- M'-type gadolinium tantalate, niobium dopant on a tantalum site (Nb_Ta), substituted fraction x = 1/4: DFT-PBEsol calculated widest DOS gap near the Fermi level EF 3.318 eV, calculated HOMO-LUMO energy gap ΔEHL 3.318 eV
- Ca3TaN3 (space group Cmcm), (001) surface, t_film = 5.1 Å: DFT-r2SCAN CBM depth below vacuum 2.01 eV
- Zr4VN4 (space group I4/m): PET-OMat-S (machine-learned potential) lowest ω_opt(Γ) (< 0 if imaginary) 128.5 cm^-1
- Rb5CuSb2 (space group R-3m), Eu substituting for Rb (next to 8 Rb and 6 Sb), 1 in 20: LC-ωPBE net spin magnetisation per cell 8 μB, largest on-site spin moment 7.106 μB
- VW3N4 (space group Pmm2): DFT-r2SCAN cell parameter a 2.839 Å, lattice parameter b 5.626 Å, lattice parameter c 4.908 Å
- MgZn6Te7 (space group R3m): DFT-r2SCAN cell parameter a 4.353 Å, lattice parameter c 74.93 Å
- Pb4SnSe2Te3 (space group Imm2), (010) surface, t_film = 12.6 Å: HSE12s calculated Eg (direct) 1.331 eV
- BaCu2GaS4 (space group I-42m), (100) surface, t_film = 15.8 Å: HSE12 (remark: doubtful: the cell's symmetry or starting geometry may have kept it from a lower structure) average DOS within approximately ±0.2 eV of the Fermi level 0.380 states/eV per atom
- MnSnNi6 (space group Fm-3m): DFT (LDA) (remark: doubtful: it includes the strain energy of another functional's geometry) formation enthalpy -0.06 eV/atom
- two-layer pseudowollastonite (calcium metasilicate) (space group C2/c), bismuth dopant on a silicon site (Bi_Si) (site 1 of 2), substituted fraction x = 1/6: HISS calculated HOMO-LUMO energy gap ΔEHL 3.141 eV, net spin magnetisation per cell 1 μB, largest on-site spin moment 0.404 μB
- BaCaPdAg (space group C2): DFT-PBEsol average DOS within approximately ±0.4 eV of the Fermi level 0.498 states/eV per atom, G_VRH 16.19 GPa, aggregate Young's modulus Y (VRH) 42.36 GPa, Poisson's ratio (Voigt–Reuss–Hill average) 0.308, isotropic aggregate VP 3.155 km/s, transverse sound velocity vt of the polycrystalline aggregate 1.662 km/s
- InAsS4 (space group I-4), Cd substituting for In, 1 in 5: TM (remark: doubtful: the moment doesn't fit the electron count, so bands are partly filled on this k-mesh) net spin magnetisation per cell 0.699 μB, largest on-site spin moment 0.057 μB
- Ti2Co2Pd (space group P4/mbm): MACE-MPA-0 (machine-learned potential) formation enthalpy -0.42 eV/atom
- Pd2CuAs (space group Fm-3m), neutral Pd-on-As antisite, 32-atom cell, from the pure elements: DFT-PBEsol (remark: doubtful) E_form 0.16 eV
- Cs2AgCl7 (space group I4/mmm), (010) surface, t_film = 15.1 Å: DFT-HSE06 CBM depth below vacuum 5.82 eV
- Ga4GeSb2Te (space group I-42m), (100) surface, t_film = 6.0 Å: DFT-HSE06 valence band maximum below the vacuum level 4.98 eV